* bare GaAs(111)A-(2×2), reaction GaCl3(g) → GaCl2* + Cl* (dissociative adsorption; GaCl2 goes to the As atom and Cl to the Ga atom) at two bonded surface atoms (bare Ga and bare As), periodic surface cell, 1.66 nm²: RPBE//r2SCAN+rVV10 (remark: r2SCAN+rVV10 missed its lab check on barriers; other bonds change too) energy barrier of the reverse step 0.77 eV
* a 6-atom Mn cluster on monolayer MoSe2, lowest form found, unreacted with the surface: r2SCAN+rVV10 (remark: this method missed its lab check; rests on an intact structure that is metastable against reacting with the surface; the program warned about an electronic state; its magnetic state differs between methods) energy to remove one atom from the cluster as an isolated adatom 1.32 eV
* reaction Co(tmeda)* → Co(CH3N(CH3)CH2CHN(CH3)CH3)* + H* on Co/Si-terminated CoSi2(110), tmeda: tetramethylethylenediamine: rev-vdW-DF2 (remark: this method missed its lab check) forward activation barrier from the adsorbed reactant 0.77 eV
* reaction Ti(N(CH3)2)2Cl2* → Ti(N(CH3)2)Cl2* + N(CH3)2* on Si-terminated C54-TiSi2(111) precovered with 8.8 Si per nm², cell cross-section 1.36 nm^2: optB88-vdW//rev-vdW-DF2 (remark: the same calculation in rev-vdW-DF2 missed its lab check on clean surfaces' barriers; DFT didn't follow the whole path) forward activation barrier from the adsorbed reactant 0.31 eV, ETS − E(gas-phase reactant) -0.66 eV
* amorphous In-Ga-Zn oxide (In:Ga:Zn = 4:1:1), Zn atom (bonded to 4 O at 1.95 to 2.14 Å), defect-free, quenched sample 6: LAK on r2SCAN geometries (remark: such values missed their lab check; a learned potential made the glass) ⁶⁷Zn quadrupolar coupling constant C_Q 21.8 MHz
* dissociation of adsorbed AlHF into AlF* and H* on Al-terminated NiAl(100): rev-vdW-DF2 Al-H bond length in the transition state (breaking bond) 2.76 angstrom, rigid-slab imaginary frequency at the first-order saddle point, given as a positive number 515 cm-1, q_Bader(ads) at the TS -0.76 e, ZPE correction to the forward barrier -0.06 eV
* HCl adsorbed on Si-terminated PtSi(011) (axes b < a < c) with 7.6 Pt per nm² adsorbed beforehand, cell cross-section 1.58 nm^2: r2SCAN+rVV10//rev-vdW-DF2 (remark: the same calculation in rev-vdW-DF2 missed its lab check on clean surfaces; an adsorbed state may be short-lived; the layer has a lower arrangement that the search missed) adsorption energy E_ads (negative = bound) -0.43 eV
* Ge dangling bond with three Ge back-bonds in the presence of added SH, near the HfO2/Ge(001) interface, distance from interface 2 0.6 Å, within Ge, underside (001) face adjoining HfO2: r2SCAN (remark: one site in one model; the site was built around H, so may be tight; a lower structure may be missing; the passivant also bonds to other atoms; includes a wider rearrangement of the stack; a nearby site is lower; a lower state of another sort isn't counted; its depth differs with its charge; not checked against measurements) binding energy (positive if bound) relative to a free SH radical, charge 0 before and after 3.27 eV, SH binding energy (positive = bound), free-radical reference, Fermi level at the top of the Ge valence band 3.03 eV, SH binding energy vs. the free radical, positive when bound, EF at Ge mid-gap 2.90 eV, SH binding energy vs. the free radical, positive when bound, EF at the Ge CBM 2.77 eV
* WC (P-6m2, #187), fluorine trapped by the carbon vacancy: r2SCAN+rVV10 on rescaled r2SCAN geometries (remark: not checked against measurements) log₁₀ cv for 50% F trapping at 100 °C (cv in vacancies per host atom) -62.6, log₁₀ cv for 50% F trapping at 400 °C (cv in vacancies per host atom) -35.1, log₁₀ cv for 50% F trapping at 800 °C (cv in vacancies per host atom) -22.4
* monoclinic ZrO2, V_O–Si_Zr complex, charge +1, spin 1/2, on the O site with 3 Zr at a mean 2.09 Å, about C1 symmetry, nucleus: O with 4 Zr at 2.12 to 2.34 Å, 2.12 Å from the atom with the most spin: PBEsol on HSE06 geometries (remark: this charge is never the stable one) Fermi contact hyperfine coupling a_iso of ¹⁷O -8.23 MHz, ¹⁷O dipolar hyperfine coupling T (A∥ = a_iso + 2T) -1.67 MHz, nuclear quadrupole coupling constant of ¹⁷O -0.68 MHz, spin density integrated over the atom's Voronoi cell 0.013 electrons
* clean Ru(0001), C atom (bonded to H and C, and to 3 Ru of the surface) of intact adsorbed dicobalt hexacarbonyl tert-butylacetylene, adsorbed at a surface density of 0.63 × 10¹⁴ per cm²: PBEsol ΔSCF on r2SCAN+rVV10 geometries (remark: not checked against measurements; partly dissociated, with a bond stretched by over 18%) core-level C 1s binding-energy shift (relative to C bonded to H, C and 2 Co in gaseous CCTBA, after adding the adsorbate-free surface's work function) -0.98 eV
* Sc-doped zinc-blende Zn0.67Mg0.33O (4.17% of cation sites) with 2.08% compensating cation vacancies, fully relaxed, single Zn29Mg16Sc2O48 SQS: r2SCAN+rVV10 effective coordination number of zinc 4.0, mean bond length around Zn 1.970 angstrom, effective coordination number of magnesium 4.0, mean bond length around Mg 1.958 angstrom, effective coordination number of scandium 3.9, mean bond length around Sc 1.982 angstrom